Simulation summary

3R-MoS2 [R3m], substitutional K on the Mo site; DD-RSH-CAM; ZPL for capture of a valence-band hole (initial charge state -2): 0.70 eV; E_rel (h⁺ capture at q = -2): 0.04 eV; vertical emission energy for radiative hole capture by the -2 state: 0.66 eV; free-to-bound emission linewidth at 300 K (hole capture in charge state -2): 0.11 eV
Cl adatom on bare GaAs(110); transition-state theory on HSE06//r2SCAN+rVV10 with r2SCAN+rVV10's prefactor (remark: the same calculation in r2SCAN+rVV10 missed its lab check on barriers; the program warned about an electronic state); per-path rate constant for hopping in the direction with the second-lowest barrier at 25 °C: 0.00092 s⁻¹; per-path rate constant for hopping in the direction with the second-lowest barrier at 100 °C: 1.4 s⁻¹; per-path rate constant for hopping in the direction with the second-lowest barrier at 250 °C: 5700 s⁻¹; per-path rate constant for hopping in the direction with the second-lowest barrier at 400 °C: 580000 s⁻¹
aluminum phosphide (AlP) [F-43m], pure shear stress on the (111) plane in the [-1-12] direction; DFT-r2SCAN; stored elastic energy under 21% shear deformation: 140.3 meV/atom; stored elastic energy under 24.5% shear deformation: 194.2 meV/atom
Ge(100)-(2×1) slab fully H-capped at the dimers, one H per dimer atom, etch step (*Ge)2(*GeH)GeF + F(g) → (*Ge)2GeF2 + *GeH• (F• breaking the Ge-Ge dimer bond), A = 1.28 nm² per surface cell; HSE06-D3(BJ)//r2SCAN+rVV10 (remark: not checked against measurements); reaction energy relative to the separated reactants: -3.18 eV